DFT results

Si(100)-(2×1):H (one H per dimer atom), reaction Si-H* + Al(iBu)3 → Si-Al(iBu)2* + isobutane (ligand exchange on a hydrogen-ended surface), slab area 1.18 nm² per cell
functional: HSE06-D3(BJ)//r2SCAN+rVV10
remark: its k-points omit Γ, so the gap may be too wide
computed energy gap of the unreacted thin slab including surface states: 2.12 eV
highest occupied level of the slab relative to the vacuum level before the reaction: -5.50 eV
position of the initial slab's lowest empty electronic state relative to E_vac: -3.38 eV
computed post-reaction bandgap of the thin slab with surface states included and any volatile product desorbed: 2.13 eV
top of the slab's occupied states referenced to vacuum after the step once any gaseous product has left: -5.19 eV
energy of the slab's lowest unoccupied state relative to the vacuum level after reaction and removal of any gas-phase product: -3.06 eV